orthorhombic CN3SiTi5 (Imm2) by WC (remark: doubtful: it includes the strain energy of another functional's geometry) → energy of mixing from Ti5C2N3 and Ti5Si2N3 in the Immm structure 177.0 meV/atom